First-principles data

compound, space group, case, method, E_vac − E_CBM [eV]
Ge3TeSe2, P3m1, "(10-10) surface, ending in half a plane of GeSe over GeTe, from the bulk band edges", HSE06, 4.15
(111) orthorhombic GeS2 surface, -, "outermost layer S, subsurface Ge and S, from the bulk band edges", HSE06, 3.67
(110) Hf2Pd2InBi surface, "I-42d, tetragonal", "outermost layer Hf2Pd2InBi, subsurface Hf2Pd2InBi, from the bulk band edges", r2SCAN, 3.98
Ta2Pt3S8, Pbam, "(100) surface, ending in S over Pt, S, S, Ta and S, from the bulk band edges", r2SCAN, 4.69
(010) double perovskite NaCa2IO6 surface, -, "outermost layer O, subsurface O, from the bulk band edges", HSE06, 3.01
(01-12) BiCr3(BO3)4 surface, "R32, rhombohedral", "outermost layer O, subsurface CrBO (out of BiCrB2O2), O and O, from the bulk band edges", HSE06, 2.57
(02-21) Sr3CaIrO6 surface, "R-3c, rhombohedral", "outermost layer O, subsurface SrCaO (out of SrCaO2) and O, from the bulk band edges", HSE06, 2.27
Bi2B8O15, P-1, "(001) surface, ending in O over BiB2O2, from the bulk band edges", r2SCAN, 0.36
(010) CdZn2S3 surface, "Cc, monoclinic", "outermost layer CdZnS, subsurface S, from the bulk band edges", HSE06, 3.83
(001) ZnMn2F6 surface, "P42/mnm, tetragonal", "outermost layer ZnF2, subsurface MnF2, from the bulk band edges", HSE06, 2.20
AgCd2InSe4, I-42m, "(101) surface, ending in half a plane of Ag over Se, from the bulk band edges", r²SCAN+rVV10, 5.11
(010) LiTaO3 surface, "Pnma, orthorhombic", "outermost layer a half layer of Li, subsurface O, from the bulk band edges", r2SCAN, 2.37
(110) K2NaNiF6 surface, "I4/mmm, tetragonal", "outermost layer F, subsurface 2 K, from the bulk band edges", HSE06, 4.53
(101) Ba3Fe2O5Te surface, "P4/mmm, tetragonal", "outermost layer a half layer of BaTe, subsurface O, from the bulk band edges", HSE06, 2.16
(110) Ruddlesden-Popper Sr2TiO4 surface, "I4/mmm, tetragonal", "outermost layer a half layer of O, subsurface Sr2TiO2, from the bulk band edges", r2SCAN, 3.37
(101) BaMg2Bi2 surface, "I4/mmm, tetragonal", "outermost layer Bi, subsurface Mg, from the bulk band edges", r²SCAN+rVV10, 3.87